Calculated properties

| formula | case | theory | remark | C_Q (e²qQ/h) of ⁷¹Ga [MHz] |
|---|---|---|---|---|
| amorphous InGaZnO4 with a low mass density of 5.24 g cm⁻³ | Ga atom (bonded to 4 O at 1.86 to 1.94 Å), pristine, quenched model 2 | r2SCAN with semicore states | such values missed their lab check; a learned potential made the glass | 21.2 |